According to r2SCAN, the (100) surface of Hf2PdCu2 [P4/mbm] (13.6 Å film) has a surface formation energy of 2.01 J m-2.